Computed values

Q: What does rev-vdW-DF2 give for SiH2Cl2* on Rh(211)?
A: The shortest bond from adsorbate Cl to surface Rh is 2.52 Å, the Cl-Si bond length within the adsorbate is 2.09 Å and the Si-H bond length within the adsorbate is 1.49 Å.